DFT results

Task: estimate the PET-MAD-S 1.6 (machine-learned potential) result for Sr$_{2}$SbBr (R$\bar{3}$m) (remark: without LO-TO splitting).
Answer: maximum zone-center phonon frequency (no LO-TO splitting) 141 1/cm

Task: estimate the DFT (r2SCAN) result for Ag$_{\mathrm{Mo}}$ (site 2 of 2) in Zn$_{3}$Mo$_{2}$O$_{9}$ (P2$_{1}$/m) (1-in-4 replacement).
Answer: cell spin magnetic moment 1 μ_B and highest spin magnetic moment among all atomic sites 0.381 μ_B

Q: What does DFT (PBEsol) give for Ta$_{\mathrm{Zr}}$ in ZrNbCo$_{4}$ (F$\bar{4}$3m) (1-in-4 replacement)?
A: The near-Fermi-level density of states (DOS, window half-width ≈ 0.4 eV) is 1.387 states/eV per atom, the DOS spin polarization near E$_{F}$ is -7.81 %, the cell spin magnetic moment is 4.139 μ_B and the highest spin magnetic moment among all atomic sites is 0.306 μ_B.

Q: What does rVV10 give for a free-standing 2D crystal of MgPSe$_{3}$ (R$\bar{3}$) (1 ML)?
A: The VBM depth below vacuum is 6.02 eV.

Task: estimate the hybrid DFT (HSE06) result for Na$_{\mathrm{Ca}}$ in CaScNi$_{2}$Al$_{4}$ (Amm2) (1-in-4 replacement).
Answer: near-Fermi-level density of states (DOS, window half-width ≈ 0.4 eV) 0.365 states/eV per atom

Task: estimate the DFT-LDA result for the ordered In$_{0.25}$Al$_{0.75}$P$_{0.25}$As$_{0.75}$(11$\bar{2}$0) surface (P3m1) (8.1 Å slab).
Answer: conduction band minimum below the vacuum level 3.88 eV

Task: estimate the hybrid DFT (HSE06) result for Cd$_{3}$O$_{2}$Cl$_{2}$ (P2$_{1}$/c).
Answer: mean atomic volume 18.9 A^3/atom

Task: estimate the hybrid DFT (HSE06) result for Sc$_{5}$AuCu$_{4}$ (P4/mmm) (remark: doubtful: it includes the strain energy of another functional's geometry).
Answer: formation energy from the elements -0.39 eV atom⁻¹

Task: estimate the DFT (r2SCAN) result for a neutral Mo vacancy (next to 6 Se) in W2Mo2SSe7 (P3m1) (36-atom cell) (remark: doubtful: the moment doesn't fit the electron count, so bands are partly filled on this k-mesh).
Answer: cell spin magnetic moment 0.747 μ_B and highest spin magnetic moment among all atomic sites 0.119 μ_B

Q: What does r2SCAN+D3(BJ) give for ordered WSe$_{1.75}$S$_{0.25}$ (Cm)?
A: The mean atomic volume is 20.2 A^3/atom.

Task: estimate the OFR2 result for GaAlAsSb (P-4m2).
Answer: calculated widest band gap in the vicinity of the Fermi level 0.646 eV and calculated energy gap between occupied and unoccupied states 0.646 eV

Task: estimate the r2SCAN+rVV10 result for the Ti$_{2}$Ni$_{2}$Ga(100) surface (P4/mbm) (10.0 Å slab).
Answer: near-Fermi-level density of states (DOS, window half-width ≈ 0.2 eV) 0.955 states/eV per atom

Q: What does vdW-DF3-opt2 give for the Sr$_{2}$Ca$_{2}$SbBiO(100) surface (I4mm) (7.1 Å slab)?
A: The E$_{vac}$ − E$_{F}$ is 3.53 eV.

Q: What does DFT (r2SCAN) give for Sr$_{4}$NiPd$_{3}$In$_{4}$ (Pm)?
A: The ρ is 6.695 g/cm3, the mean NN distance is 2.913 Å, the lattice parameter a is 7.592 Å, the b-axis lattice constant is 4.562 Å, the unit cell dimension c is 8.505 Å and the conventional unit cell angle β is 90.33 deg.

Task: estimate the mBEEF result for Si substituting for C in La6In2CO (Fm-3m) (1 in 4).
Answer: near-Fermi-level density of states (DOS, window half-width ≈ 0.4 eV) 0.560 states/eV per atom

Q: What does hybrid DFT (HSE06) give for Al$_{\mathrm{Ge}}$ (4-fold site) in MgGe$_{2}$O$_{5}$ (C2/c) (1-in-8 replacement)?
A: The calculated widest band gap in the vicinity of the Fermi level is 2.947 eV, the calculated energy gap between occupied and unoccupied states is 1.696 eV, the cell spin magnetic moment is 1 μ_B and the highest spin magnetic moment among all atomic sites is 0.691 μ_B.